Simulation summary

crystal  case  theory  remark  initial-state Zn 1s binding-energy shift (relative to its element's mean in the defect-free film) [eV]  initial-state Zn 1s binding-energy shift (relative to the same atom without the defect) [eV]
amorphous oxide with a metal composition of In:Ga:Zn = 1:3:2  Zn atom (bonded to 4 O and 1 H; to 4 O without the defect; 1.96 Å from the defect) at an O vacancy holding one H (charge -1; as H on metal; the missing O was bonded to 2 Ga and 2 Zn; nearest metals Ga at 1.8 Å, Zn at 2.2 Å, Ga at 2.4 Å, Zn at 3.3 Å and Ga at 3.6 Å)  r2SCAN  not checked against measurements; a learned potential made the glass; metals trap two of the electrons, and in HSE06 such forms are almost never as stable as charge +1; without the cell's charged background, about 0.2 eV higher per unit of positive charge; with the core hole its sign may differ  0.15  0.15
amorphous indium zinc oxide with an atomic In:Zn ratio of 2:1  Zn atom (bonded to 4 O; 3.75 Å from the defect) at an O vacancy (charge 0; the missing O was bonded to 3 In; nearest metals In at 1.3 Å, In at 1.7 Å, In at 3.4 Å, Zn at 3.5 Å and In at 3.5 Å)  r2SCAN  not checked against measurements; a learned potential made the glass; the structure isn't a minimum in HSE06; it may ionize in a larger cell; includes a lasting rearrangement of the glass; with the core hole its sign may differ  -0.06  -0.04